Computed values

When perovskite-structured NaTaO3 (-1% biaxial strain in the (001) film plane, Pnma symmetry, axes of the pseudocubic cell with a ≤ b) is calculated with LDA (remark: the same calculation in PBEsol on the r2SCAN+rVV10 structure missed its lab check), the ion-clamped dielectric constant in the a direction is 5.32, the high-frequency dielectric constant along b is 5.32 and the cc component of the high-frequency dielectric tensor ε∞ is 5.32. When Ga-substituted wurtzite Al0.75Sc0.25N (16.7% cation-site substitution) ((0001) epitaxial film, -3% biaxial strain, alloy modeled by one Al28Sc12Ga8N48 SQS, polarization reversal of 48 formula units along the lowest path found without constraints) is calculated with HSE06 on r2SCAN+rVV10 geometries (remark: not checked against measurements), the barrier height for polarization switching is 89.4 meV per formula unit. When the reaction O(surface) + Cl2(g) → 2 Cl(surface) + 1/2 O2(g) on initially clean bixbyite In2O3(111) with 0.6 O atoms per nm² each replaced by 2 Cl (1.78 nm² surface cell) is calculated with rev-vdW-DF2//r2SCAN+rVV10 (remark: not checked against measurements), the mean reaction energy between zero coverage and this coverage is -2.13 eV. We ran transition-state theory on optB88-vdW//r2SCAN+rVV10 on the reaction N-H* + MoF6 → N-MoF5* + HF at a full inhibitor layer of acetic acid (bound by AcOH + NH2* → C2H3O2* + NH3; 4.3 per nm²), less one molecule per cell, on a-Si3N4 slab terminated by NH2 (4.3 nm⁻²) and NH (4.3 nm⁻²) (1.16 nm² supercell, gas pressure 10 Pa) (remark: not checked against measurements; its edge-sharing tetrahedra may be unusually reactive; one patch of a glass that a learned potential made; the slab has a lower form; with estimated vibrations) and found that its log₁₀ of the net reaction rate per surface site (s⁻¹) at 250 °C, side reactions ignored is -4.2, its log₁₀ of the net reaction rate per surface site (s⁻¹) at 400 °C, side reactions ignored is -3.3 and its log₁₀ of the net reaction rate per surface site (s⁻¹) at 550 °C, side reactions ignored is -2.7. When a Ga atom (neighbours O at 1.84, 1.85, 1.85 and 1.90 Å; nearest metal Ga at 3.05 Å; 4.12 Å from the defect) at an O vacancy (charge +1; the missing O was bonded to 1 In, 1 Ga and 2 Zn; nearest metals Ga at 1.6 Å, Zn at 2.1 Å, In at 2.3 Å, Zn at 2.7 Å and Ga at 3.4 Å) in InGaZnO4 (amorphous, quench rate = 270 K/ps) is calculated with r²SCAN (remark: a learned potential made the glass; the structure isn't a minimum in HSE06; this form is never the stable one in HSE06), the l = 0 component of the spin population in the atom's PAW augmentation sphere is 0.003 electrons, the atomic p spin population (PAW sphere) is 0.006 electrons and the on-site d spin population (PAW sphere) is 0.002 electrons. We ran HSE06 (partly with r2SCAN force constants) + T-matrix and Boltzmann transport on a Te_C center in 4H-SiC (space group P6_3mc) (1×10²⁰ cm⁻³ neutral defects on carbon k sites in 4H, relaxation time approximation at 300 K) (remark: the same calculation in r2SCAN missed its lab check; from a small supercell, whose images affect the defect strongly) and found that its vibrational frequency below which modes carry 50% of the phonon heat flux is 2.4 THz and its phonon mean free path Λ corresponding to a normalized cumulative thermal conductivity of 50% is 840 nm. When HfCl4 adsorbed on a full inhibitor layer of butylamine (bound by BuNH2 → C4H10N* + ½ H2; 2.5 per nm²), less one molecule per cell, on clean Ru(0001) (1.57 nm² supercell) is calculated with optB88-vdW//r2SCAN+rVV10 (remark: not checked against measurements), the adsorption energy for molecular (undissociated) adsorption, negative if favorable is -2.66 eV. We ran HSE06 ΔSCF on r2SCAN+rVV10 geometries on an O atom (in C5H13AlO; bonded to C and Al, and to Si of the surface) of reacted AlMe2(OiPr) (turned into C5H13AlFO (with F from the slab, on Si)) on fluorine-passivated Si(100)-2×1 surface with a single F on every dimer atom (at a coverage of 0.85/nm²) (remark: not checked against measurements; other products may be lower) and found that its ΔEB(O 1s) relative to gas-phase Al(CH3)2(OiPr) (O bonded to C and Al) is 1.93 eV. When the reaction [C5H7O2]* + MoCl5 → Cl* + [C5H7O2]MoCl4* at a full inhibitor layer of acetylacetone (enol) (bound by Hacac + OH* → C5H7O2* + H2O; 3.6 per nm²), less one molecule per cell, on a-Al2O3 with a surface OH coverage of 7.2 per nm² (1.11 nm² supercell, gas pressure 10 Pa) is calculated with transition-state theory on HSE06-D3(BJ)//r2SCAN+rVV10 (remark: not checked against measurements; an unconfirmed saddle; its electronic state is in doubt; one patch of a glass that a learned potential made; the slab has a lower form; with estimated vibrations), the log10 of the surface reaction rate constant relative to the adsorbed state, k in s⁻¹, T = 400 °C is -4.1. When the gas-phase protolysis RhCl(PF3)2 + CH3OH → Rh(CH3O)(PF3)2 + HCl is calculated with collision-limit rate theory on CCSD(T)//ωB97X-D3(BJ) (remark: the same calculation in ωB97M-V missed its lab check on rates; no saddle was found, and the real rate may be far lower), the log10 k∞ at 100 °C (upper limit, k∞ in cm³ molecule⁻¹ s⁻¹) is -18.9, the log10 k∞ at 200 °C (upper limit, k∞ in cm³ molecule⁻¹ s⁻¹) is -17.2, the log10 k∞ at 300 °C (upper limit, k∞ in cm³ molecule⁻¹ s⁻¹) is -16.1 and the log10 k∞ at 400 °C (upper limit, k∞ in cm³ molecule⁻¹ s⁻¹) is -15.2. We ran rev-vdW-DF2//r2SCAN+rVV10 on HCl on an aminated monoclinic HfO2(001) slab with 3.8 bridging NH2 and 3.8 bridging OH per nm² (intact molecule, surface coverage 0.95 nm^-2) (remark: not checked against measurements; the surface is metastable, as it has a lower form; at best metastable, as a reacted form is lower in r2SCAN+rVV10) and found that its ΔE_ads (negative means binding) is -0.30 eV. When Ni3Sb (space group Pmmn) (with the a axis shorter than b) is calculated with r²SCAN (remark: not checked against measurements), the square of the intraband plasma energy along the a axis is 33.8 eV², the b-axis Drude plasma energy squared is 17.9 eV² and the squared Drude plasma frequency (ħω_p)² along c is 24.9 eV². We ran HSE06 (relaxed in HSE06) on interstitial H in non-crystalline Ga-Zn oxide of metal ratio Ga:Zn = 2:1 (168-atom cell, configuration 5, Fermi energy at the conduction band edge, ½H2 reference) (remark: a learned potential made the glass; the activation energy is too high, to judge by measurements) and found that its E_form,min + E_mig (long-range), charge +1 is 1.01 eV. We ran r2SCAN+rVV10 on an isolated Mn atom on a single MoS2 layer (unreacted with the surface) (remark: this method missed its lab check) and found that its E_bind vs. free atom (> 0 if bound) is 1.05 eV. When a surface O atom (bonded to 3 Y, and to Mo of the adsorbate; 0.1 Å below the adsorbate-free surface's top heavy atom; one of 2 alike) beside reacted MoO2Cl2 (split into ClMoO2 (on O and Y) and Cl (on Y)) on bixbyite Y2O3 exposing an adsorbate-free (111) plane (at a coverage of 0.52/nm²) is calculated with r2SCAN ΔSCF on r2SCAN+rVV10 geometries (remark: its lab check passed, but had no case like this; other products may be lower), the oxygen 1s ionisation energy referred to the adsorbate-free surface's vacuum level after calibration against a single measured line is 534.58 eV, the O 1s chemical shift referenced to the substrate's own O 1s line is 0.77 eV, the initial-state part of BE(O 1s) − BE(substrate O 1s) is 0.84 eV and the final-state contribution to the O 1s core-level shift relative to the substrate peak is -0.07 eV. When the gas-phase electron-impact dissociative ionization RuF3Cl + e⁻ → F⁺ + RuF2Cl + 2e⁻ is calculated with CCSD(T)//ωB97X-D3(BJ) (remark: not checked against measurements; some of this molecule's thresholds have a large triples correction; a ground state's spin is unsure), the thermodynamic energy threshold E_thr at 0 K is 20.49 eV. We ran PBE0-D3(BJ)/SMD//B3LYP-D4 on the cleavage of the B–N bond by aqueous HF2⁻ in the B(OH)2-NHSiH3 cluster model of SiBN (3 extra explicit H2O, [etchant] = 1 M, associative pathway) (remark: this method missed its lab check) and found that its maximum Gibbs energy rise from the reactants or any minimum to a later transition state at 25 °C is 71.9 kJ mol⁻¹ and its log10 of the Eyring rate constant per bond (s⁻¹) at 25 °C and 1 M etchant is 0.2. When the reaction SiH4(g) → SiH3* + H* (dissociative adsorption) at the two atoms of one dimer (bare Si and bare Si) on clean Si(001)-(2×1) with one P substituted at the closest like top-layer site that is not bonded to the reaction site (2.36 nm² surface cell) is calculated with transition-state theory on r2SCAN+rVV10 (remark: this method missed its lab check on barriers), the log10 r (r in s⁻¹ per free site), from the gas phase at 1 Torr and 400 °C is 3.4, the log10 r (r in s⁻¹ per free site), from the gas phase at 1 Torr and 600 °C is 3.3, the log10 r (r in s⁻¹ per free site), from the gas phase at 1 Torr and 800 °C is 3.3, the log10 r (r in s⁻¹ per free site), from the gas phase at 1 Torr and 1000 °C is 3.3, the common logarithm of the rate constant in s⁻¹ for the adsorbed reactant to cross the barrier at 400 °C is 10.4 and the common logarithm of the rate constant in s⁻¹ for the adsorbed reactant to cross the barrier at 600 °C is 10.8. We ran rev-vdW-DF2 on the band of the O-C stretch of CH3 bonded to O (mixed with the Hf-O stretch of O bonded to C and Hf; the highest in wavenumber of 3 such; one mode per cell) at the reacting site after the step O-H* + Hf(OMe)4 → O-Hf(OMe)3* + MeOH on SiO2(101) (α-cristobalite, 4.9 single silanols/nm²) (cell area 1.6 nm²) (remark: the product may have lower forms) and found that its average interatomic distance in the bonds that stretch is 1.403 Å. When gaseous Fe(CO)⁺ (quartet, cation of: carbonyliron) is calculated with ωB97X-D3(BJ), the Fe Hirshfeld charge is 0.79 e, the Hirshfeld partial charge on the carbonyl (CO) ligand is 0.21 e, the Hirshfeld Nα − Nβ for the Fe atom is 3.01 and the spin population (Hirshfeld) of coordinated CO is -0.01. When gaseous IrF(NH2) (name: amidofluoroiridium) is calculated with CCSD(T)//ωB97X-D3(BJ) (remark: not checked against measurements), the anion vertical detachment energy is 2.31 eV. When Rh2Si (rhodium silicide) (space group Pnma) (off-stoichiometric, +0.2 at.% Rh) is calculated with RPBE + transition-state theory with r2SCAN vibrations (remark: the same calculation in r2SCAN missed its lab check on diffusion in compounds; a lower path may exist), the Ea of the net-transport (non-tracer) diffusivity of Si along a at 300 °C is 2.85 eV, the lg D of Si parallel to a at 100 °C, mass-transport diffusivity rather than tracer diffusivity, D in cm² s⁻¹ is -40.9, the lg D of Si parallel to a at 300 °C, mass-transport diffusivity rather than tracer diffusivity, D in cm² s⁻¹ is -27.6 and the lg D of Si parallel to a at 400 °C, mass-transport diffusivity rather than tracer diffusivity, D in cm² s⁻¹ is -23.9. When an O atom (bonded to 1 Ga and 2 Zn; to 1 In, 1 Ga and 2 Zn without the defect; 2.38 Å from the defect) at an O vacancy holding two H (charge +2; as one H on metal and a hydroxyl; the missing O was bonded to 1 In, 1 Ga and 2 Zn; nearest metals In at 2.0 Å, Zn at 2.2 Å, Zn at 2.4 Å, Ga at 2.6 Å and Zn at 3.5 Å) in amorphous indium gallium zinc oxide with an atomic ratio of In:Ga:Zn = 1:1:2 is calculated with r²SCAN (remark: not checked against measurements; a learned potential made the glass; includes a lasting rearrangement of the glass; without the cell's charged background, about 0.2 eV higher per unit of positive charge; with the core hole its sign may differ), the O 1s binding energy shift in the initial-state approximation, relative to the O mean in the pristine film is 0.16 eV and the O 1s binding energy shift without final-state effects, relative to the same atom in the absence of the defect is -0.64 eV. When v_Ta migration in Ta2C (tantalum carbide) (space group P-3m1) (self-diffusion, X-rich limits taken at the pure elements or where vacancies form spontaneously, without other compounds of the system) is calculated with optB86b-vdW on r2SCAN geometries (remark: the same calculation in r2SCAN missed its lab check; diffusion in real samples may be far faster), the Q with thermal equilibrium vacancies (Ta-rich limit) is 8.46 eV and the Q with thermal equilibrium vacancies (C-rich limit) is 7.47 eV. When an ordered monolayer of the alkyne C10H18 (Ge-H* + R-C≡CH → Ge-CH=CHR*, R = octyl) on H-passivated Ge(100)-2×1 surface with H–Ge–Ge–H dimers (3.13 molecules/nm², 1 per cell) is calculated with optB88-vdW on rev-vdW-DF2 geometries (remark: this kind of calculation missed its lab check; such changes were mostly too negative), the coating-induced vacuum level shift without band bending is -0.78 eV. When a freestanding 0.69-nm-thick (100)-oriented thin film of NbAs (niobium arsenide) (space group I4_1md) (4 layers of atoms, upper face decorated with ordered hydrogen adatoms (2.4 nm⁻²), J ∥ [001], T = 300 K) is calculated with r²SCAN (remark: not checked against measurements; a slightly lower magnetic state may exist), the G_ball/W is 1.97 G₀/nm, the Sharvin conductance per unit area is 0.220 ×10¹⁵ S/m², the ballistic conductance per area normalized to the bulk value is 10.6 and the fraction of bulk conductivity at the same constant scattering time is 10.1. When Mo(CH2CHCH2)(CO)* → Mo(CO)* + CH2CHCH2* on Mo(321) is calculated with harmonic transition-state theory on rev-vdW-DF2 (remark: this method missed its lab check on barriers), the base-10 logarithm of the forward reaction rate constant in s⁻¹ at 200 °C is 6.6, the base-10 logarithm of the forward reaction rate constant in s⁻¹ at 300 °C is 7.6, the base-10 logarithm of the forward reaction rate constant in s⁻¹ at 400 °C is 8.3 and the log10 kb (s⁻¹ per site, unit coverages) at 300 °C is 8.7. We ran r2SCAN+rVV10 on hexagonal wurtzite AlN with compensating cation and N vacancies at sublattice site fractions of 4.17% and 4.17% respectively (Al46N46 supercell, cell shape and volume relaxed to zero stress) and found that its effective number of nearest neighbors of Al is 3.9, its average bond length of Al is 1.883 Å, its effective number of nearest neighbors of N is 3.9 and its average bond length of N is 1.883 Å. We ran r2SCAN-D4/SMD//B3LYP-D4 on F⁻-induced Ge–Si bond scission in the SiGe model cluster GeH(SiH3)(OH)-SiH3 in water (3 more waters included explicitly, 1 mol dm⁻³ etchant, proceeds directly with no adduct) (remark: this method missed its lab check) and found that its G_rel of the reactant complex (RC) at 25 °C, with the infinitely separated reactants set to zero is 19.7 kJ mol⁻¹, its Gibbs energy with respect to the infinitely separated reactants of the intermediate with the bond cleaved and a new group attached to the centre at 25 °C is 127.9 kJ mol⁻¹, its ΔG of TS2 vs. separated reactants (H transfer, 25 °C) is 123.0 kJ mol⁻¹ and its free energy of the product complex with respect to the isolated reactants at 25 °C is 29.0 kJ mol⁻¹. We ran r²SCAN on MoPt2 intermetallic (space group Immm) (r2SCAN-relaxed structure, a < b < c) (remark: the lattice has imaginary phonons at 295 K in one or more functionals) and found that its average Fermi velocity is 6.33 ×10⁵ m/s. When the reaction GaCl(g) + NH2* → NH(GaHCl)* (insertion in a surface bond) at a surface Ga atom on otherwise H-covered GaN(0001) (H on three top atoms in four, a neighbouring Ga bears H, 1.05 nm² cell) is calculated with r2SCAN+rVV10 (remark: the surface rearranged as it relaxed), the new Ga-N bond length in the product is 1.81 Å and the new Ga-H bond length in the product is 1.73 Å. When initially unpassivated RuAl(110) with chlorine adsorbed to an areal density of 8.0 atoms/nm² (1.00 nm² surface cell) is calculated with r2SCAN+rVV10 (remark: from a provisional projection; r2SCAN+rVV10's magnetism here may be an artefact), the ⟨ICOHP⟩ of intact Ru–Al back bonds, before modification, surface Ru sites taking up 2 added Cl is -1.94 eV and the average Ru-Al back-bond ICOHP after surface modification (unbroken bonds, surface Ru with 2 added Cl) is -1.67 eV.